[RPBE] GB diffusion of O in the Σ5 (310)[001] symmetric tilt GB of fcc Ag (remark: the same calculation in r2SCAN missed its lab check): segregation energy referenced to the solute's lowest-energy site in bulk Ag (negative values favor segregation) = -0.61 eV